Compound	Space group	Method	Remark	Result
Rb₄H₄Te₂O₁₀·10H₂O	P1̄	DFT-r2SCAN	-	CBM effective mass 0.87 m₀
BaCu₂Ge₂O₇	Pnma	r²SCAN+U	-	average Bader volume of Ba 25.3 Å3; average Bader volume of Cu 12.1 Å3; average Bader volume of Ge 7.6 Å3; average Bader volume of O 14.6 Å3
Li₂CuRuF₈	Cmmm	r²SCAN+U	-	calculated Eg 0.93 eV
ZnSeO₄	Pmn2₁	DFT-r2SCAN	-	shortest Se–O bond length 1.62 Å; shortest Zn–O bond length 2.03 Å
BaZnIn	P63/mmc	DFT-r2SCAN	-	real relative permittivity (n² − k²) at 633 nm -6.7; imaginary part of the dielectric function at 633 nm 9.5
TaSe₂	R3̄m	r²SCAN+rVV10	-	Im ε_inter at ħω = 3 eV 2.7; Im ε_inter at ħω = 5 eV 9.9
RuCuZnGa	Pmmm	DFT-r2SCAN	metallic, and in good metals electrons carry most of the heat	bulk/shear modulus ratio 2.52; longitudinal sound velocity 5.34 km s⁻¹; transverse wave speed cT 2.72 km s⁻¹; mean acoustic wave velocity 3.05 km s⁻¹; Debye temp. 386 K; amorphous limit of the lattice thermal conductivity 1.1 W m⁻¹ K⁻¹
CmFeAsO	P4/nmm	DFT-r2SCAN	-	shortest Cm–O bond length 2.31 Å; shortest Fe–As bond length 2.43 Å
Ti₅Nb₅As₆	Amm2	DFT-r2SCAN	-	hyperbolic spectral bandwidth Δ(ħω) 0.00 eV; average interband ε₂ between 800 and 2500 nm 50
Ba₂Au₆Ga	P3̄m1	DFT-r2SCAN	-	volume per atom 23.5 A^3/atom
ScTiAu4	P4/mmm	DFT-r2SCAN	-	Ti quadrupolar coupling constant CQ (absolute value) 3.62 MHz; highest nuclear quadrupole resonance frequency of titanium 0.776 MHz
Ag₂ZnAl₃	P4/mmm	DFT-r2SCAN	-	real relative permittivity (n² − k²) at 633 nm -24; imaginary part of the dielectric function at 633 nm 18
Dy₃Zn₁₁	Immm	DFT-r2SCAN	-	mean Bader charge on dysprosium atoms 1.51 e; mean Bader charge on zinc atoms -0.41 e
Y₅AsTe₄	I4/mmm	r²SCAN+rVV10	-	formation energy from the elements -1.63 eV atom⁻¹
CsLiPdF₆	P312	DFT-r2SCAN	-	me* (DOS) 14 m₀; 300 K effective density of conduction-band states NC 1.3e+21 cm⁻³; ΔE to next CB 0.01 eV; hole mass 14 m₀; hole density-of-states effective mass 21 m₀; NV (300 K) 2.4e+21 cm⁻³
HfSn₂	P6₂22	DFT-r2SCAN	-	unscreened Drude plasma frequency ħω_p 4.69 eV; lowest of the three principal unscreened plasma energies 4.40 eV; lowest plasmon frequency 14.94 eV; quasi-static Q_LSPR (−ε1/ε2) at 633 nm 0.01; αs (opaque sample) 41 %; T_vis of a 10 nm film 18 %